{"compound": "H₂/RuAl(100) (Al-terminated, Al precoverage 14.9 nm⁻²)", "system": "A = 1.07 nm²", "method": "rev-vdW-DF2", "remark": "the layer is metastable", "adsorbate H–H bond length [Å]": 0.75}
{"compound": "H2 adsorbed on Al/Ir-terminated IrAl(110) precovered with 3.9 Al per nm²", "system": "1.02 nm² cell", "method": "rev-vdW-DF2", "adsorbate H–H bond length [Å]": 0.75}
{"compound": "H2 adsorbed on Ru(0001) precovered with 9.8 NH per nm²", "system": "1.02 nm² cell", "method": "rev-vdW-DF2", "adsorbate H–H bond length [Å]": 0.76}
{"compound": "H₂ adsorbed on Rh(111) already carrying 7.9 NH adsorbates per square nanometre", "system": "A = 1.01 nm²", "method": "rev-vdW-DF2", "adsorbate H–H bond length [Å]": 0.76}